{"compound": "substitutional Mn on a Si site at the C54 TiSi₂(001)/Ti-terminated TiN(111) coincidence interface", "system": "one solute atom per 1.38 nm², matched at 7:19 surface cells, rotated by 4.2°, TiN strained by -3.1% and -3.6%, with a the shortest axis and c the longest", "method": "r2SCAN", "remark": "this method missed its lab check; an idealized interface, with no sites tried inside the TiN; may depend strongly on the coverage; the host has moments that may be an artifact; the interface was relaxed in a higher electronic state; the conductor would break within itself first", "Rice-Wang change in work of separation per solute atom, solute on the TiN fracture surface (negative if embrittling) [eV]": 0.79, "solute-induced change in the work of separation per unit area, with the solute left on the TiN fracture surface [J/m²]": 0.09}
{"compound": "Mg-doped Σ7 (0001) twist grain boundary in hcp Ru", "system": "one solute atom per 1.33 nm²", "method": "r2SCAN", "remark": "only its sign was checked against measurements", "solute-induced change in the work of separation per solute atom in the Rice-Wang model, lowest-energy site on either fracture surface (negative = embrittling) [eV]": -1.04, "ΔW_sep per unit area with the solute on its preferred fracture surface, at the most stable site [J/m²]": -0.13}
{"compound": "Al_Si substitution at the coincidence-site-lattice interface between tetragonal MoSi₂(110) and a graphene bilayer", "system": "one solute atom per 0.71 nm², matched at 4:13 surface cells, rotated by 13.9°, graphene strained by 2.1% and 1.8%", "method": "rev-vdW-DF2", "remark": "the same calculation in r2SCAN missed its lab check; an idealized interface, with no sites tried inside the graphene", "Rice-Wang change in work of separation per solute atom, solute on the MoSi₂ fracture surface (negative if embrittling) [eV]": 0.02}
{"compound": "Fe-decorated Mo(110)–bcc Ta(110) coincidence interface", "system": "one solute atom per 0.63 nm², matched at 9:8 surface cells, rotated by 19.5°, Ta strained by 1.1% and 1.1%", "method": "PBEsol", "remark": "the same calculation in r2SCAN missed its lab check; an idealized interface, with no sites tried inside the Ta; an atom of the conductor has entered the other material", "Rice-Wang strengthening energy per solute atom (positive = strengthening, negative = embrittling), solute remaining on the Mo surface [eV]": 0.02}
{"compound": "C-for-Si substitutional defect at the coincidence heterointerface between C54 TiSi₂(001) and Ru(0001)", "system": "one solute atom per 0.79 nm², matched at 1:3 surface cells, rotated by 29.9°, Ru strained by 2% and 1.4%, with a the shortest axis and c the longest", "method": "r2SCAN", "remark": "this method missed its lab check; an idealized interface, with no sites tried inside the Ru; may depend strongly on the coverage; the conductor would break within itself first", "Rice-Wang change in work of separation per solute atom, solute on the TiSi₂ fracture surface (negative if embrittling) [eV]": -1.77, "solute-induced change in the work of separation per unit area, with the solute left on the TiSi₂ fracture surface [J/m²]": -0.36}
{"compound": "Ag segregated to the coincidence interface between Mo(110) and Si-terminated 3C-SiC(111)", "system": "one solute atom per 0.84 nm², matched at 6:5 surface cells, rotated by 19.5°, SiC strained by 2.3% and 0.2%", "method": "r2SCAN", "remark": "this method missed its lab check; an idealized interface, with no sites tried inside the SiC", "Rice-Wang strengthening energy per solute atom (positive = strengthening, negative = embrittling), solute remaining on the Mo surface [eV]": -1.09, "change in ideal work of separation per area, solute remaining on the Mo surface [J/m²]": -0.21}
{"compound": "Sb substituting for Si at the coincidence interface of tetragonal MoSi2(110) with N-terminated WC-type TaN(0001)", "system": "one solute atom per 0.71 nm², matched at 4:9 surface cells, rotated by 0.1°, TaN strained by 2.8% and 2.5%", "method": "RPBE", "remark": "the same calculation in r2SCAN missed its lab check; an idealized interface, with no sites tried inside the TaN; the fracture surfaces are metastable", "Rice-Wang change in work of separation per solute atom, solute on the MoSi₂ fracture surface (negative if embrittling) [eV]": -1.71}
{"compound": "Ag at the Σ7 (321)[-111] symmetric tilt grain boundary in fcc Ir", "system": "one solute atom per 0.83 nm²", "method": "PBEsol", "remark": "only its sign in r2SCAN was checked against measurements", "free-surface minus interface segregation energy per solute atom (Rice-Wang, negative = embrittling), with the solute at its as-cleaved surface site [eV]": -1.07}